Task: estimate the r2SCAN result for undissociated screw dislocation with interstitial Fe at its core, in silicon (space group Fd-3m) (Burgers vector 1/2⟨110⟩, line along ⟨110⟩, core structure: glide set, reconstructed with a double period, one defect per 15.4 Å of line) (remark: this method missed its lab check).
Answer: binding energy to the dislocation (positive = attractive) for a mid-gap Fermi level, charge state 0 at the core and +1 in the bulk 0.78 eV and segregation energy to the dislocation for charge state 0, sign chosen so that positive means attraction 0.54 eV

Q: What does r2SCAN on PBEsol geometries give for Nb solute substituting for W at the edge dislocation with Burgers vector 1/2⟨111⟩ in tungsten (space group Im-3m) (dislocation with b = 1/2⟨111⟩ lying along ⟨112⟩ in the (110) slip plane, defect–image distance 7.7 Å along the line) (remark: this method missed its lab check)?
A: The defect–dislocation binding energy, positive for attraction is 0.55 eV.

Task: estimate the HSE06 on r2SCAN geometries result for S on C's site at the C core of the basal 90° Shockley partial in SiC (space group P63mc) (4H polytype, Burgers vector 1/3⟨1-100⟩, line along ⟨11-20⟩, glide plane (0001), core structure: glide set, with the double-period reconstruction, one defect per 12.3 Å of line) (remark: the same calculation in r2SCAN missed its lab check in Si; the clean core has a lower form, which was corrected for).
Answer: binding energy to the dislocation (positive = attractive) at a Fermi level 0.49 eV above the VBM 0.97 eV and binding energy to the dislocation (positive = attractive) at a Fermi level 2.91 eV above the VBM 3.23 eV

Task: estimate the r2SCAN on PBEsol geometries result for Cr on Mo's site at the 1/2⟨111⟩ screw dislocation in Mo (space group Im-3m) (Burgers vector 1/2⟨111⟩, line along ⟨111⟩, one defect per 8.1 Å of line) (remark: this method missed its lab check in other metals).
Answer: defect–dislocation binding energy, positive for attraction 0.14 eV

Q: What does r2SCAN give for arsenic on the gallium sublattice at the Ga core of a vacancy-type Frank partial in gallium(III) arsenide (space group F-43m) (b = 1/3⟨111⟩, ξ = ⟨110⟩, SF plane (111), best core geometry from the search, supercell length 16.0 Å per defect along the line) (remark: this method missed its lab check in Si)?
A: The binding energy to the dislocation (positive = attractive) for a mid-gap Fermi level, charge state 0 at the core and +1 in the bulk is 1.89 eV, the segregation energy to the dislocation for charge state +2, sign chosen so that positive means attraction is 1.35 eV and the segregation energy to the dislocation for charge state 0, sign chosen so that positive means attraction is 2.02 eV.

Q: What does r2SCAN give for phosphorus on the germanium site at the undissociated screw dislocation in germanium (space group Fd-3m) (Burgers vector 1/2⟨110⟩, line along ⟨110⟩, core structure: glide set, reconstructed with a double period, one defect per 16.1 Å of line) (remark: this method missed its lab check in Si; the clean core has a lower form, which was corrected for; the clean dislocation would itself be charged)?
A: The segregation energy to the dislocation for charge state +1, sign chosen so that positive means attraction is 0.19 eV.

Q: What does RPBE on PBEsol geometries give for Pd solute substituting for Rh at the 60° dislocation with Burgers vector 1/2⟨110⟩ in rhodium metal (space group Fm-3m) (dislocation with b = 1/2⟨110⟩ lying along ⟨110⟩ in the (111) slip plane, defect–image distance 8.0 Å along the line) (remark: the same calculation in r2SCAN missed its lab check in other metals)?
A: The defect–dislocation binding energy, positive for attraction is 0.22 eV.

Task: estimate the RPBE on PBEsol geometries result for Cr_Ru at the prismatic ⟨a⟩ edge dislocation in ruthenium metal (space group P6_3/mmc) (1/3⟨11-20⟩(1-100) slip system, line direction ξ = [0001], 1 defect per 8.5 Å of line length) (remark: the same calculation in r2SCAN missed its lab check in other metals).
Answer: defect–dislocation binding energy, positive for attraction 0.45 eV